Calculated properties

1. Fe6Co (110) (I4/mmm), film thickness 5.9 Å: r²SCAN average distance from each atom to its closest neighbor 2.434 Å, film thickness measured between the outermost atomic centers 4.083 Å, shortest interatomic distance 2.391 Å
2. Pt2CuIn4 (11-20) (R-3m), film thickness 10.7 Å: r²SCAN average distance from each atom to its closest neighbor 2.651 Å, film thickness measured between the outermost atomic centers 8.845 Å, shortest interatomic distance 2.557 Å